Computed values

Task: estimate the DFT-HSE06 result for B on Ga's site next to Sc on Ga's site in wurtzite GaN in P63mc (charge +1, spin 1/2, about Cs symmetry, nucleus: Ga with 4 N at 1.92 to 1.96 Å, 1.96 Å from the atom with the most spin) (remark: the isotropic part lacks core polarization).
Answer: principal value of A(⁶⁹Ga) closest to zero -85.8 MHz, ⁶⁹Ga A-tensor eigenvalue of intermediate magnitude -92.8 MHz and largest-magnitude principal value of the ⁶⁹Ga hyperfine tensor -96.6 MHz

Task: estimate the DFT-HSE06 result for Ga on As's site next to S on As's site in zinc-blende GaAs in F-43m (charge +1, spin 1, about Cs symmetry, nucleus: Ga with 4 Ga at 2.39 to 2.52 Å, part of the defect and with the most spin) (remark: the ground state is unsure; the isotropic part lacks core polarization).
Answer: principal value of A(⁶⁹Ga) closest to zero -47.3 MHz, ⁶⁹Ga A-tensor eigenvalue of intermediate magnitude -50.7 MHz and largest-magnitude principal value of the ⁶⁹Ga hyperfine tensor -170 MHz